Calculated properties

formula & symmetry & system & method & remark & result \\
\hline
ZnGeAs$_2$ & R3m & neutral antisite As on the Ge sublattice (As$_{\mathrm{Ge}}$), 28-atom cell, from the pure elements & r2SCAN & doubtful: it includes the strain energy of another functional's geometry & defect formation energy 0.8 eV \\
Sr$_2$HfTiO$_6$ & P4mm & - & SevenNet-l3i5 (machine-learned potential) & - & volume per atom 13 Å3/atom \\